neutral 180° domain wall in monolayer SiTe of the SnS type, started between two rows, two walls per 10 cells by r2SCAN+rVV10 (remark: not checked against measurements; the wall may be at a saddle, and functionals differ widely) -> wall width (from the steepest gradient between rows) 7.6 Å, peak polar displacement between the walls as a share of the uniform layer's 0.90